First-principles data

Calculations on orthorhombic VNbP [Pnma, no. 62] with DFT-r2SCAN yield a ρ of 6.94 g/cc, a decomposition energy ΔE$_{d}$ (compound minus competing phases) of -87 meV/atom, a cohesive energy per atom of 5.81 eV atom⁻¹ and an electronic DOS g(E$_{F}$) of 0.60 per eV per atom.

With DFT-r2SCAN, we obtain for cubic SrK$_{3}$ [Pm$\bar{3}$m, no. 221] a ρ of 1.21 g/cc, a decomposition energy ΔE$_{d}$ (compound minus competing phases) of 117 meV/atom and an electronic DOS g(E$_{F}$) of 0.97 per eV per atom.